DFT results

Q: What does WC give for Cd3PbSeTe3 [Pmm2] (under biaxial strain of +1% in the (001) plane, other dimensions fixed)?
A: The conduction-band effective mass is 0.25 m_e.

Task: estimate the DFT-LDA result for LiCs2NF6 [Fm-3m] (at a pressure of 9 GPa).
Answer: conduction-band effective mass 1.74 m_e

Q: What does optB88-vdW give for Ge4H8N2S2 [C2/c]?
A: The conduction-band effective mass is 0.62 m_e.

Task: estimate the HSE06 hybrid DFT result for Li2MgSiS4 [I-4].
Answer: conduction-band effective mass 0.48 m_e

Q: What does r2SCAN meta-GGA give for SrCu2O2 [I41/amd] (+2.25% uniaxial strain along [110], other dimensions held)?
A: The conduction-band effective mass is 0.57 m_e.

Q: What does v2-sregTM give for Sn3Pt2S7Se3 [P3m1]?
A: The conduction-band effective mass is 0.54 m_e.

Q: What does DFT (PBEsol) give for ZnBeSe2 [Cm] (under uniaxial strain of -0.8% in the [010] direction)?
A: The conduction-band effective mass is 0.17 m_e.

Task: estimate the r2SCAN meta-GGA result for ZrBiLaPbO6 [R3].
Answer: conduction-band effective mass 0.94 m_e